DFT results

MgHf5Zn6 [Immm] by DFT (r2SCAN) -> CIE 1976 lightness 79, a* -1, CIELAB yellow-blue coordinate b* 0.00, CIELAB chroma 1
K2PtTeS [Imm2] by r²SCAN+rVV10 -> per-atom electron population of the occupied Te(5p) states 4.7, occupied Te 5p band center relative to the valence band maximum -2.40 eV, per-atom electron population of the occupied S(3p) states 4.9, occupied S 3p band center relative to the valence band maximum -2.66 eV
BiCuIrO5 [P-1] by r²SCAN+U -> V/N 11.9 Å^3/atom
C10H15LiO2S [P-1] by r²SCAN+rVV10 -> K0 11 GPa
Pd4AuSe [C2/c] by DFT (r2SCAN) -> unscreened Drude ħω_p 3.77 eV, minimum unscreened ħω_p over polarizations 3.48 eV, −ε1/ε2 at 633 nm 0.35, opaque-surface solar absorptance α_sol 36 %, daylight transmission at 10 nm thickness 24 %, width of the hyperbolic frequency range 0.00 eV
CaMg2Pd2 [P4/mbm] by DFT (r2SCAN) -> K0 70 GPa
LaYTe6 [Amm2] by r²SCAN+rVV10 -> mean Bader charge on lanthanum atoms 1.65 e, mean Bader charge on yttrium atoms 1.83 e, mean Bader charge on tellurium atoms -0.58 e
Ti2GeSi3 [Pmmn] by DFT (r2SCAN) -> PDOS(EF) of titanium 3d orbitals per eV per atom of Ti 0.48, PDOS(EF) of germanium 4s orbitals per eV per atom of Ge 0.003, PDOS(EF) of germanium 4p orbitals per eV per atom of Ge 0.055, PDOS(EF) of silicon 3p orbitals per eV per atom of Si 0.064
C24H26N4Ni2O16 [P-1] by hybrid DFT (HSE06) -> calculated lowest direct bandgap 3.56 eV
Ti6AgBi2 [P-62m] by DFT (r2SCAN) -> ρ × λ (worst axis) 95.6 ×10⁻¹⁶ Ω m²
Mg3CrH7 [Cmcm] by DFT (r2SCAN) -> chromium electric field gradient (Vzz) 3.71 ×10²¹ V/m², asymmetry parameter η of the Cr EFG tensor 0.33, Cr quadrupolar coupling constant CQ (absolute value) 13.4 MHz, highest NQR transition frequency for Cr 6.85 MHz
IrPtP [F-43m] by DFT (r2SCAN) -> formation enthalpy -0.35 eV/atom
Co2Rh5Pt5 [C2/m] by DFT (r2SCAN) -> N(EF) 1.08 per eV per atom
NiSnGe [F-43m] by DFT (r2SCAN) -> volume-normalized absorption cross section of a small nanosphere in water (400–700 nm) 13 μm²/μm³, volume-normalized absorption cross section of a small nanosphere in water (700–1350 nm) 5.0 μm²/μm³
C16H16N4O6S2 [P-1] by r²SCAN+rVV10 -> hull distance 206 meV per atom, atomization energy per atom 4.93 eV/atom, theoretical density 1.68 g/cc
Mn3Sb(PO4)6 [R3] by hybrid DFT (HSE06) -> maximum absolute site-projected moment within Mn spheres 2.63 μ_B, maximum absolute site-projected moment within O spheres 0.19 μ_B